- BeHCl (P21/c, No. 14): r2SCAN+rVV10 exfoliation energy 11.6 meV/Å²